compound	system	functional	remark	min. O-La bond distance [angstrom]	distance from O to its farthest bonded La neighbor [angstrom]
bare hexagonal La2O3(0001)	surface O atom (bonded to 4 La; 1.0 Å below the adsorbate-free surface's top heavy atom) beside reacted Si2H6 (split into SiH3 (on O) and SiH3 (on La)), coverage 0.83 per nm²	r2SCAN+rVV10	other products may be lower	2.34	2.50